Compound; Symmetry; Case; Theory; Remark; Formation energy [eV atom⁻¹]
trigonal IrRu₂O₆; P-3m1; -; DFT-r2SCAN; -; -0.84
rhombohedral BiCd₂SbO₆; R3; -; revTPSS; doubtful: it includes the strain energy of another functional's geometry; -1.28
Nb2WS6; C2/m; -; PET-MAD-S 1.6 (machine-learned potential); doubtful: it includes the strain energy of another functional's geometry; -1.04
Zr2Mo2C3; R3m; -; PET-OMAD-S (machine-learned potential); -; -0.44
monoclinic RhSeI; P2₁/m; nanosheet, 1 monolayer; DFT (LDA); -; -0.47
hexagonal Au₅Ta; P-62m; -; DFT-r2SCAN; -; -0.03
VFeGa; I4mm; -; r2SCAN+rVV10; -; -0.06
BeCdSi2P4; I-4; -; DFT-r2SCAN; -; -0.32
monoclinic In₂Pt₂Sr; C2/m; -; DFT-r2SCAN; -; -0.78
hexagonal Ni₃Ti₇; P6₃mc; -; DFT-PBEsol; -; -0.21
triclinic PbY₃GeSi₂; P-1; -; PET-OMAD-S (machine-learned potential); -; -0.70
hexagonal AuAg₃Mg₆Ba; P-6m2; -; DFT (LDA); doubtful: it includes the strain energy of another functional's geometry; -0.31
In2GaB7N10; P1; -; PET-OMat-S (machine-learned potential); -; -0.53
tetragonal GaZnCa₆; I4/mmm; -; DFT-PBEsol; -; -0.18
rhombohedral Pd₂₀Te₇; R-3; -; DFT-r2SCAN; -; -0.29
hexagonal AlTi₄C₂S; P-6m2; -; DFT-PBEsol; -; -1.08